Computed values

| crystal | system | functional | remark | result |
|---|---|---|---|---|
| W(110) (clean surface) | reaction Hf(MeCp)2Me2 → C14H19Hf* + H* (by C-H scission; Hf(MeCp)2Me2 = dimethylbis(methylcyclopentadienyl)hafnium) at a full inhibitor layer of bis(dimethylamino)dimethylsilane (bound by SiMe2(NMe2)2 → SiC4H12N* + C2H6N*; 1.3 per nm²), less one molecule per cell,, lateral cell area 1.48 nm², under 10 Pa of gas | transition-state theory on optB88-vdW//r2SCAN+rVV10 | not checked against measurements; a higher saddle may lie on the way; with estimated vibrations | Arrhenius activation energy of the reaction from the adsorbed state (250 °C) 0.26 eV; log10 of the rate constant of the reaction from the adsorbed state in s⁻¹ (250 °C) 10.6; log10 of the reverse rate constant in s⁻¹ (250 °C) 4.0; log10 of the reaction probability per collision (250 °C) 0.0 |
| Rh(111) (clean surface) | reaction Ru(EtCp)2 → C14H17Ru* + H* (by C-H scission; Ru(EtCp)2 = bis(ethylcyclopentadienyl)ruthenium), lateral cell area 0.99 nm², under 10 Pa of gas | transition-state theory on optB88-vdW//r2SCAN+rVV10 | r2SCAN+rVV10 missed its lab check on sticking probabilities; a higher saddle may lie on the way; crowded by its periodic images; its electronic state is in doubt; r2SCAN+rVV10's magnetism here may be an artefact; the adsorbed molecule has a nearly broken bond; with estimated vibrations | Arrhenius activation energy of the reaction from the adsorbed state (250 °C) 0.86 eV; log10 of the rate constant of the reaction from the adsorbed state in s⁻¹ (250 °C) 4.9 |
| 4H-SiC(0001) with each outermost Si atom capped by a single OH | reaction Ru(dmbd)(CO)3 → Ru(dmbd)(CO)2* + CO (Ru(dmbd)(CO)3 = tricarbonyl(2,3-dimethylbutadiene)ruthenium), lateral cell area 0.98 nm², under 10 Pa of gas | transition-state theory on optB88-vdW//r2SCAN+rVV10 | r2SCAN+rVV10 missed its lab check on sticking probabilities; from a constrained structure, not a true saddle; on the hexagonally stacked one of this polytype's two terraces; with estimated vibrations | Arrhenius activation energy of the reaction from the adsorbed state (250 °C) 1.95 eV; log10 of the rate constant of the reaction from the adsorbed state in s⁻¹ (250 °C) -7.7; log10 of the reaction probability per collision (250 °C) -19.6 |
| Si(100)-2×1:H, with a single H on every dimer atom | reaction C4H10O3P* + H2 → BuPO3H2 + H* at a full inhibitor layer of butylphosphonic acid (bound by BuPO3H2 + H* → PC4H10O3* + H2; 5.1 per nm²), lateral cell area 1.18 nm², under 10 Pa of gas | transition-state theory on rev-vdW-DF2//r2SCAN+rVV10 | r2SCAN+rVV10 missed its lab check on layers' densities and losses; an upper limit; from a constrained structure, not a true saddle; with estimated vibrations | Arrhenius activation energy of the reaction from the adsorbed state (250 °C) 2.60 eV; log10 of the rate constant of the reaction from the adsorbed state in s⁻¹ (250 °C) -14.1; log10 of the reaction probability per collision (250 °C) -26.4 |
| methylated a-SiO<sub>2</sub> representing SiOCH, with surface densities of 2.8 nm⁻² for Si-CH<sub>3</sub> and 1.4 nm⁻² for OH | reaction O-H* + Ir(MeCp)(chd) → O-Ir(chd)* + MeCpH (Ir(MeCp)(chd) = (1,3-cyclohexadiene)(methylcyclopentadienyl)iridium) at a full inhibitor layer of (dimethylamino)trimethylsilane (bound by SiMe3(NMe2) + H* → SiC3H9* + C2H7N; 0.7 per nm²), lateral cell area 1.45 nm², under 10 Pa of gas | transition-state theory on HSE06-D3(BJ)//r2SCAN+rVV10 | not checked against measurements; one patch of a glass that a learned potential made; the slab may have a lower form; with estimated vibrations | Arrhenius activation energy of the reaction from the adsorbed state (250 °C) 1.91 eV; log10 of the rate constant of the reaction from the adsorbed state in s⁻¹ (250 °C) -5.2; log10 of the reverse rate constant in s⁻¹ (250 °C) 8.1; Arrhenius activation energy of desorption of the gaseous product (250 °C) 1.07 eV; log10 of the rate constant of desorption of the gaseous product in s⁻¹ (250 °C) 8.0; log10 of the reaction probability per collision (250 °C) -17.3 |
| pristine TiN(100) | reaction [C2H3O2]* + Ru(cymene)(chd) → [C2H3O2]Ru(cymene)* + chd (Ru(cymene)(chd) = (1,3-cyclohexadiene)(p-cymene)ruthenium) at a full inhibitor layer of acetic acid (bound by AcOH → C2H3O2* + ½ H2; 5.6 per nm²), less one molecule per cell,, lateral cell area 1.78 nm², under 10 Pa of gas | transition-state theory on r2SCAN+rVV10 | not checked against measurements; a higher saddle may lie on the way; from a constrained structure, not a true saddle; with estimated vibrations | Arrhenius activation energy of the reaction from the adsorbed state (250 °C) 3.79 eV; log10 of the prefactor of the reaction from the adsorbed state in s⁻¹ (250 °C) 12.6; log10 of the rate constant of the reaction from the adsorbed state in s⁻¹ (250 °C) -23.9; log10 of the reaction probability per collision (250 °C) -33.4 |
| a-InGaZnO<sub>4</sub> with an OH site density of 6.9 sites/nm² | reaction O-H* + Ru(PhEt)(Et-chd) → O-Ru(PhEt)(Et-chd·H)* (Ru(PhEt)(Et-chd) = (1-ethyl-1,4-cyclohexadiene)(ethylbenzene)ruthenium), lateral cell area 1.16 nm², under 10 Pa of gas | transition-state theory on HSE06-D3(BJ)//r2SCAN+rVV10 | r2SCAN+rVV10 missed its lab check on sticking probabilities; a lower path may exist; crowded by its periodic images; one patch of a glass that a learned potential made; the slab has a lower form | Arrhenius activation energy of the reaction from the adsorbed state (250 °C) 1.25 eV; log10 of the rate constant of the reaction from the adsorbed state in s⁻¹ (250 °C) -0.2; log10 of the reverse rate constant in s⁻¹ (250 °C) 6.2; log10 of the forward rate per site in s⁻¹, ignoring the reverse reaction (250 °C) -2.7 |
| amorphous HfO2 with 6.7 OH per nm² | reaction O-H* + InCp → O-In* + CpH (InCp = (cyclopentadienyl)indium), 1.19 nm² cell, gas at 10 Pa | transition-state theory on ωB97M-V//r2SCAN+rVV10 | r2SCAN+rVV10 missed its lab check on sticking probabilities; one patch of a glass that a learned potential made | Arrhenius activation energy of the reaction from the adsorbed state (250 °C) 0.98 eV; log10 of the rate constant of the reaction from the adsorbed state in s⁻¹ (250 °C) 2.5; log10 of the reverse rate constant in s⁻¹ (250 °C) 5.4; log10 of the reaction probability per collision (250 °C) -5.2 |
| OH-terminated wz-CoO(0001), 5.7 bridge-bonded OH per nm², a model for cobalt's native oxide | reaction Ru(tmm)(CO)3 → C7H5O3Ru* + H* (by C-H scission, and then H2O leaves to the gas; Ru(tmm)(CO)3 = tricarbonyl(trimethylenemethane)ruthenium) at a full inhibitor layer of (dimethylamino)trimethylsilane (bound by SiMe3(NMe2) + H* → SiC3H9* + C2H7N; 2.8 per nm²), lateral cell area 1.40 nm², under 10 Pa of gas | transition-state theory on optB88-vdW//r2SCAN+rVV10 | not checked against measurements; an unconfirmed saddle; this method nearly closes the oxide's gap; with estimated vibrations | Arrhenius activation energy of the reaction from the adsorbed state (250 °C) 2.95 eV; log10 of the rate constant of the reaction from the adsorbed state in s⁻¹ (250 °C) -15.4; log10 of the reverse rate constant in s⁻¹ (250 °C) 10.4; log10 of the reaction probability per collision (250 °C) -33.9 |
| Si0.5Ge0.5(100)-(2×1), with one H on each dimer atom | reaction PH2(tBu) → PH(tBu)* + H* (PH2(tBu) = (tert-butyl)phosphine), 1.22 nm² cell, gas at 10 Pa | transition-state theory on r2SCAN+rVV10 | this method missed its lab check on sticking probabilities; one random arrangement of the alloy | Arrhenius activation energy of the reaction from the adsorbed state (250 °C) 0.83 eV; log10 of the prefactor of the reaction from the adsorbed state in s⁻¹ (250 °C) 12.0; log10 of the rate constant of the reaction from the adsorbed state in s⁻¹ (250 °C) 4.0; log10 of the reverse rate constant in s⁻¹ (250 °C) 4.1; log10 of the forward rate per site in s⁻¹, ignoring the reverse reaction (250 °C) -5.5 |
| ZnO(0001) (wurtzite, hydroxylated, bridging OH 5.6/nm²) | reaction O-H* + Hf(NEtMe)4 → O-Hf(NEtMe)3* + HNEtMe (Hf(NEtMe)4 = tetrakis(ethylmethylamido)hafnium), lateral cell area 1.08 nm², under 10 Pa of gas | transition-state theory on r2SCAN+rVV10 | this method missed its lab check on sticking probabilities; crowded by its periodic images; includes a rearrangement of the surface; other bonds change too; the polar slab has an unscreened field; with estimated vibrations | Arrhenius activation energy of the reaction from the adsorbed state (250 °C) 0.53 eV; log10 of the prefactor of the reaction from the adsorbed state in s⁻¹ (250 °C) 14.3; log10 of the rate constant of the reaction from the adsorbed state in s⁻¹ (250 °C) 9.3 |
| hydroxylated rutile SnO<sub>2</sub> (110) slab with 4.7 terminal OH/nm² and 4.7 bridging OH/nm² | reaction O-[C3H9Si]* + HfCl4 → O-HfCl3* + [C3H9Si]Cl at a full inhibitor layer of (dimethylamino)trimethylsilane (bound by SiMe3(NMe2) + H* → SiC3H9* + C2H7N; 2.3 per nm²), lateral cell area 1.29 nm², under 10 Pa of gas | transition-state theory on optB88-vdW//r2SCAN+rVV10 | not checked against measurements; from a constrained structure, not a true saddle; sensitive to the slab's thickness; the top may be a constrained point on the way into the layer; with estimated vibrations | Arrhenius activation energy of the reaction from the adsorbed state (250 °C) 1.30 eV; log10 of the rate constant of the reaction from the adsorbed state in s⁻¹ (250 °C) -0.9; log10 of the reverse rate constant in s⁻¹ (250 °C) 2.6; log10 of the reaction probability per collision (250 °C) -14.7 |
| β-phase Si<sub>3</sub>N<sub>4</sub> (0001) facet with areal densities [Cl] = 6.0 nm⁻² and [NH] = 6.0 nm⁻² | reaction Cl* + HfCp(NMe2)3 → NMe2* + Hf(C5H5)Cl(NMe2)2 (HfCp(NMe2)3 = (cyclopentadienyl)tris(dimethylamido)hafnium), lateral cell area 1.50 nm², under 10 Pa of gas | transition-state theory on optB88-vdW//r2SCAN+rVV10 | r2SCAN+rVV10 missed its lab check on sticking probabilities | Arrhenius activation energy of the reaction from the adsorbed state (250 °C) 2.75 eV; log10 of the rate constant of the reaction from the adsorbed state in s⁻¹ (250 °C) -18.0; log10 of the reverse rate constant in s⁻¹ (250 °C) -22.4; log10 of the reaction probability per collision (250 °C) -30.1 |
| Pt(111) (clean surface) | reaction Ru(tmm)(CO)3 → C7H5O3Ru* + H* (by C-H scission; Ru(tmm)(CO)3 = tricarbonyl(trimethylenemethane)ruthenium) at a full inhibitor layer of pyridine (bound by pyridine → C5H4N* + ½ H2; 4.2 per nm²), lateral cell area 1.67 nm², under 10 Pa of gas | transition-state theory on rev-vdW-DF2//r2SCAN+rVV10 | not checked against measurements; the inhibitors move aside, over an unknown barrier; with estimated vibrations | Arrhenius activation energy of the reaction from the adsorbed state (250 °C) 1.93 eV; log10 of the rate constant of the reaction from the adsorbed state in s⁻¹ (250 °C) -6.8; log10 of the reverse rate constant in s⁻¹ (250 °C) 7.1; log10 of the reaction probability per collision (250 °C) -21.3 |
| Cu(111) (clean surface) | reaction [C2H3O2]* + Ru(EtCp)(dmpd) → dmpd* + [C2H3O2]Ru(EtCp)* (Ru(EtCp)(dmpd) = (2,4-dimethylpentadienyl)(ethylcyclopentadienyl)ruthenium) at a full inhibitor layer of acetic acid (bound by AcOH → C2H3O2* + ½ H2; 6.7 per nm²), lateral cell area 1.48 nm², under 10 Pa of gas | transition-state theory on r2SCAN+rVV10 | not checked against measurements; a surface atom is drawn up, over an unknown barrier; from a constrained structure, not a true saddle; with estimated vibrations | Arrhenius activation energy of the reaction from the adsorbed state (250 °C) 4.35 eV; log10 of the prefactor of the reaction from the adsorbed state in s⁻¹ (250 °C) 14.1; log10 of the rate constant of the reaction from the adsorbed state in s⁻¹ (250 °C) -27.8; log10 of the reaction probability per collision (250 °C) -43.5 |
| bare Ru(0001) | reaction AlEt3 → AlEt2* + Et* (AlEt3 = triethylaluminium) at a full inhibitor layer of butanethiol (bound by BuSH → C4H9S* + ½ H2; 5.7 per nm²), less one molecule per cell,, 1.57 nm² cell, gas at 10 Pa | transition-state theory on optB88-vdW//r2SCAN+rVV10 | not checked against measurements; from a constrained structure, not a true saddle; the top may be a constrained point on the way into the layer; with estimated vibrations | Arrhenius activation energy of the reaction from the adsorbed state (250 °C) 0.73 eV; log10 of the rate constant of the reaction from the adsorbed state in s⁻¹ (250 °C) 4.1; log10 of the reverse rate constant in s⁻¹ (250 °C) 7.8; log10 of the forward rate per site in s⁻¹, ignoring the reverse reaction (250 °C) -3.7 |
| clean (010) surface of orthorhombic NiSi (Pnma, b < a and b < c) | reaction Mo(CO)6 → Mo(CO)5* + CO*, lateral cell area 1.13 nm², under 10 Pa of gas | transition-state theory on r2SCAN+rVV10 | this method missed its lab check on sticking probabilities; a lower path may exist; the slab has a lower form | Arrhenius activation energy of the reaction from the adsorbed state (250 °C) 1.23 eV; log10 of the prefactor of the reaction from the adsorbed state in s⁻¹ (250 °C) 14.9; log10 of the rate constant of the reaction from the adsorbed state in s⁻¹ (250 °C) 3.0; log10 of the reverse rate constant in s⁻¹ (250 °C) -4.5; log10 of the forward rate per site in s⁻¹, ignoring the reverse reaction (250 °C) 1.7 |
| a-Ta<sub>2</sub>O<sub>5</sub> with an OH site density of 4.7 sites/nm² | reaction O-H* + Ru(cymene)(chd) → O-Ru(cymene)(chd·H)* (Ru(cymene)(chd) = (1,3-cyclohexadiene)(p-cymene)ruthenium), lateral cell area 1.27 nm², under 10 Pa of gas | transition-state theory on rev-vdW-DF2//r2SCAN+rVV10 | this method missed its lab check on sticking probabilities; a lower path may exist; one patch of a glass that a learned potential made; the slab has a lower form | Arrhenius activation energy of the reaction from the adsorbed state (250 °C) 0.80 eV; log10 of the rate constant of the reaction from the adsorbed state in s⁻¹ (250 °C) 4.3; log10 of the forward rate per site in s⁻¹, ignoring the reverse reaction (250 °C) -0.3 |
| Mo native oxide, modeled as a-MoO<sub>3</sub> with 4.1 OH/nm² | reaction O-H* + HfCl4 → O-HfCl3* + HCl at a full inhibitor layer of bis(dimethylamino)dimethylsilane (bound by SiMe2(NMe2)2 + H* → SiC4H12N* + C2H7N; 2.0 per nm²), less one molecule per cell,, lateral cell area 1.46 nm², under 10 Pa of gas | transition-state theory on rev-vdW-DF2//r2SCAN+rVV10 | not checked against measurements; an unconfirmed saddle; one patch of a glass that a learned potential made; with estimated vibrations | Arrhenius activation energy of the reaction from the adsorbed state (250 °C) 0.44 eV; log10 of the rate constant of the reaction from the adsorbed state in s⁻¹ (250 °C) 8.9; log10 of the reverse rate constant in s⁻¹ (250 °C) 12.3; log10 of the reaction probability per collision (250 °C) -0.1 |
| Ir(111) (clean surface) | reaction Ru(EtCp)2 → Ru(EtCp)* + EtCp* (Ru(EtCp)2 = bis(ethylcyclopentadienyl)ruthenium), lateral cell area 1.02 nm², under 10 Pa of gas | transition-state theory on optB88-vdW//r2SCAN+rVV10 | r2SCAN+rVV10 missed its lab check on sticking probabilities; a higher saddle may lie on the way; crowded by its periodic images; the adsorbed molecule has a nearly broken bond | Arrhenius activation energy of the reaction from the adsorbed state (250 °C) 0.53 eV; log10 of the rate constant of the reaction from the adsorbed state in s⁻¹ (250 °C) 8.7 |
| Mo(110) (clean surface) | reaction MoF6 → MoF4* + F* + F* at a full inhibitor layer of pyridine (bound by pyridine → C5H4N* + ½ H2; 4.6 per nm²), lateral cell area 1.54 nm², under 10 Pa of gas | transition-state theory on r2SCAN+rVV10 | not checked against measurements; each molecule is taken to wait as the bound ion; from a constrained structure, not a true saddle; the adsorbed precursor is ionized, so this holds only at about one per cell; the inhibitors move aside, over an unknown barrier; the top may be a constrained point on the way into the layer; with estimated vibrations | Arrhenius activation energy of the reaction from the adsorbed state (400 °C) 0.88 eV; log10 of the prefactor of the reaction from the adsorbed state in s⁻¹ (400 °C) 12.2; log10 of the rate constant of the reaction from the adsorbed state in s⁻¹ (400 °C) 5.6; log10 of the forward rate per site in s⁻¹, ignoring the reverse reaction (400 °C) 4.1 |
| amorphous WO3 with 4.1 OH per nm² (a model of tungsten's native oxide), carrying the product of O-H* + Ru(cymene)(chd) → O-Ru(chd)(cymene·H)* | reaction Ru(chd)(cymene·H)* + H2 → RuH(chd)* + cymene·H2 (with further changes of bonds), 1.46 nm² cell, gas at 10 Pa | transition-state theory on optB88-vdW//r2SCAN+rVV10 | not checked against measurements; a lower path may exist; one patch of a glass that a learned potential made | Arrhenius activation energy of the reaction from the adsorbed state (250 °C) 1.07 eV; log10 of the rate constant of the reaction from the adsorbed state in s⁻¹ (250 °C) 0.9; log10 of the reaction probability per collision (250 °C) -11.5 |
| hydroxylated hexagonal La<sub>2</sub>O<sub>3</sub>(0001) slab with a surface OH concentration of 10.0 nm⁻² | reaction O-H* + Ru(EtCp)2 → O-Ru(EtCp)* + EtCpH (Ru(EtCp)2 = bis(ethylcyclopentadienyl)ruthenium) at a full inhibitor layer of aniline (bound by aniline + OH* → C6H6N* + H2O; 3.3 per nm²), less one molecule per cell,, lateral cell area 1.20 nm², under 10 Pa of gas | transition-state theory on ωB97M-V//r2SCAN+rVV10 | not checked against measurements; the slab has a lower form; the surface has many forms, and lower ones may exist; with estimated vibrations | Arrhenius activation energy of the reaction from the adsorbed state (250 °C) 3.07 eV; log10 of the rate constant of the reaction from the adsorbed state in s⁻¹ (250 °C) -16.8; log10 of the reaction probability per collision (250 °C) -25.1 |
| amorphous Al<sub>2</sub>O<sub>3</sub> with no terminating surface groups | reaction Ru(PhEt)(Et-chd) → Ru(PhEt)* + Et-chd (Ru(PhEt)(Et-chd) = (1-ethyl-1,4-cyclohexadiene)(ethylbenzene)ruthenium), lateral cell area 1.11 nm², under 10 Pa of gas | transition-state theory on r2SCAN+rVV10 | this method missed its lab check on sticking probabilities; a higher saddle may lie on the way; a lower path may exist; crowded by its periodic images; includes a rearrangement of the surface; one patch of a glass that a learned potential made; the saddle may be that of another motion | Arrhenius activation energy of the reaction from the adsorbed state (250 °C) 1.89 eV; log10 of the prefactor of the reaction from the adsorbed state in s⁻¹ (250 °C) 15.7; log10 of the rate constant of the reaction from the adsorbed state in s⁻¹ (250 °C) -2.5 |